Calculated properties

At the PET-OMAD-S (machine-learned potential) level, AlW$_{4}$Mo$_{5}$ (P4/mmm) shows a formation energy of -0.02 eV/atom.
According to OFR2, Zr2CoGe2 (C2/m) (remark: doubtful: it includes the strain energy of another functional's geometry) has a formation energy of -0.77 eV/atom.
At the r²SCAN level, IrPtCuAl6 (P4mm) shows a formation energy of -0.49 eV/atom.
At the r²SCAN level, hexagonal InGaO$_{3}$ shows a formation energy of -2.00 eV/atom.
At the HSE06 level, Ta$_{4}$IrCu$_{3}$ (Pmmm) shows a formation energy of -0.06 eV/atom.
According to RPA@r2SCAN, Cd$_{3}$Cu$_{2}$O$_{5}$ (Immm) has a formation energy of -0.91 eV/atom.
As measured, Ni2Si (orthorhombic, Pnma) has a formation enthalpy of -34.1 kcal/mol, or -0.493 eV/atom (298 K). According to GGA-PBEsol, theta-dinickel silicide (P6$_{3}$/mmc) has a formation energy of -0.58 eV/atom.
According to r2SCAN+rVV10, Sn$_{2}$S$_{3}$Se (P-1) (remark: doubtful: it includes the strain energy of another functional's geometry) has a formation energy of -0.55 eV/atom.
According to LDA, Li3SeH (Pm-3m) has a formation energy of -1.05 eV/atom.
According to r²SCAN, La2NiVO6 (R-3) (remark: not the ground state) has a formation energy of -2.98 eV/atom.
According to r²SCAN, LaZrP$_{2}$ (R-3m) has a formation energy of -1.66 eV/atom.
According to BEEF-vdW, Nb$_{2}$WMoCo$_{8}$ (P3m1) (remark: doubtful: a missing or small moment may come from starting with too little spin, or none) has a formation energy of -0.03 eV/atom.